Within r2SCAN, Sc3ZrGe2C2 (space group P3m1, trigonal) is found to have an unscreened Drude ħω_p of 4.31 eV, a lowest principal unscreened plasma frequency of 0.79 eV, a first (lowest) plasmon energy of 17.25 eV, an interband threshold energy Eib of 0.33 eV, a solar energy absorption of an opaque layer of 47 % and a luminous transmittance T_lum for a 10 nm thin film of 26 %. SrIr2Ga5 (space group Immm) was studied in r2SCAN, where its unscreened Drude ħω_p equals 4.66 eV, its lowest principal unscreened plasma frequency equals 4.26 eV, its first (lowest) plasmon energy equals 14.17 eV, its −ε1/ε2 at 633 nm equals 0.09, its solar energy absorption of an opaque layer equals 40 % and its luminous transmittance T_lum for a 10 nm thin film equals 26 %. Within r2SCAN, Ba2Rh3PdSb4 (space group P-4m2, tetragonal) is found to have an unscreened Drude ħω_p of 3.94 eV, a lowest principal unscreened plasma frequency of 2.55 eV, a first (lowest) plasmon energy of 12.62 eV, a −ε1/ε2 at 633 nm of 0.26, a solar energy absorption of an opaque layer of 44 % and a luminous transmittance T_lum for a 10 nm thin film of 49 %. LaMgIrGe2 (space group I-4m2, tetragonal) was studied in r2SCAN, where its unscreened Drude ħω_p equals 3.31 eV, its first (lowest) plasmon energy equals 15.16 eV, its solar energy absorption of an opaque layer equals 49 %, its luminous transmittance T_lum for a 10 nm thin film equals 28 %, its width of the hyperbolic region equals 0.00 eV and its mean imaginary part of the interband dielectric function from 800 to 2500 nm equals 30. Y3Ni2Cu4 (space group C2/m) was studied in r2SCAN, where its unscreened Drude ħω_p equals 4.34 eV, its lowest principal unscreened plasma frequency equals 3.64 eV, its first (lowest) plasmon energy equals 12.40 eV, its −ε1/ε2 at 633 nm equals 0.31, its solar energy absorption of an opaque layer equals 35 % and its luminous transmittance T_lum for a 10 nm thin film equals 26 %. Ca8PdAu2 (space group C2/m, monoclinic) was studied in r2SCAN, where its unscreened Drude ħω_p equals 3.00 eV, its lowest principal unscreened plasma frequency equals 2.84 eV, its first (lowest) plasmon energy equals 10.03 eV, its −ε1/ε2 at 633 nm equals 0.83, its solar energy absorption of an opaque layer equals 37 % and its luminous transmittance T_lum for a 10 nm thin film equals 48 %. Ti2CrGa (space group P4/mmm, tetragonal) was studied in r2SCAN, where its unscreened Drude ħω_p equals 3.03 eV, its lowest principal unscreened plasma frequency equals 1.12 eV, its first (lowest) plasmon energy equals 17.35 eV, its solar energy absorption of an opaque layer equals 46 %, its luminous transmittance T_lum for a 10 nm thin film equals 17 % and its width of the hyperbolic region equals 0.06 eV. Sc4RuAl3 (space group P4/mmm) was studied in r2SCAN, where its unscreened Drude ħω_p equals 3.11 eV, its lowest principal unscreened plasma frequency equals 2.99 eV, its first (lowest) plasmon energy equals 14.23 eV, its solar energy absorption of an opaque layer equals 46 %, its luminous transmittance T_lum for a 10 nm thin film equals 19 % and its width of the hyperbolic region equals 0.00 eV. La4AuO7 (space group C2/m, monoclinic) was studied in r2SCAN, where its unscreened Drude ħω_p equals 2.29 eV, its lowest principal unscreened plasma frequency equals 0.02 eV, its first (lowest) plasmon energy equals 1.72 eV, its interband threshold energy Eib equals 2.99 eV, its energy width of the transparent range above the plasmon equals 1.27 eV and its solar energy absorption of an opaque layer equals 75 %. Within r2SCAN, Ta6WRh (space group I4/mmm, tetragonal) is found to have an unscreened Drude ħω_p of 5.36 eV, a lowest principal unscreened plasma frequency of 4.24 eV, a first (lowest) plasmon energy of 22.69 eV, a −ε1/ε2 at 633 nm of 0.18, a solar energy absorption of an opaque layer of 36 % and a luminous transmittance T_lum for a 10 nm thin film of 19 %. Within r2SCAN, Ti3Co2Ag (space group P4/mmm, tetragonal) is found to have an unscreened Drude ħω_p of 3.80 eV, a lowest principal unscreened plasma frequency of 2.95 eV, a first (lowest) plasmon energy of 13.77 eV, a solar energy absorption of an opaque layer of 45 %, a luminous transmittance T_lum for a 10 nm thin film of 29 % and a width of the hyperbolic region of 0.00 eV. La12Ir6In (space group Im-3, cubic) was studied in r2SCAN, where its unscreened Drude ħω_p equals 1.88 eV, its first (lowest) plasmon energy equals 11.26 eV, its −ε1/ε2 at 633 nm equals 0.21, its solar energy absorption of an opaque layer equals 42 %, its luminous transmittance T_lum for a 10 nm thin film equals 28 % and its mean imaginary part of the interband dielectric function from 800 to 2500 nm equals 43. RuRhCuSi (space group F-43m, cubic) was studied in r2SCAN, where its unscreened Drude ħω_p equals 5.72 eV, its first (lowest) plasmon energy equals 20.26 eV, its −ε1/ε2 at 633 nm equals 0.10, its solar energy absorption of an opaque layer equals 39 %, its luminous transmittance T_lum for a 10 nm thin film equals 29 % and its mean imaginary part of the interband dielectric function from 800 to 2500 nm equals 31. Within r2SCAN, Ba2Pd6AsP (space group R-3m, rhombohedral) is found to have an unscreened Drude ħω_p of 2.74 eV, a lowest principal unscreened plasma frequency of 2.21 eV, a first (lowest) plasmon energy of 19.82 eV, a solar energy absorption of an opaque layer of 53 %, a luminous transmittance T_lum for a 10 nm thin film of 31 % and a width of the hyperbolic region of 0.00 eV. Within r2SCAN, Zr3PtC (space group Imma, orthorhombic) is found to have an unscreened Drude ħω_p of 2.64 eV, a lowest principal unscreened plasma frequency of 2.45 eV, a first (lowest) plasmon energy of 15.25 eV, a solar energy absorption of an opaque layer of 51 %, a luminous transmittance T_lum for a 10 nm thin film of 30 % and a width of the hyperbolic region of 0.00 eV. Within r2SCAN, Ba2Ag3Ga5 (space group P-4m2) is found to have an unscreened Drude ħω_p of 4.65 eV, a lowest principal unscreened plasma frequency of 2.64 eV, a first (lowest) plasmon energy of 10.45 eV, a −ε1/ε2 at 633 nm of 0.46, a solar energy absorption of an opaque layer of 36 % and a luminous transmittance T_lum for a 10 nm thin film of 27 %.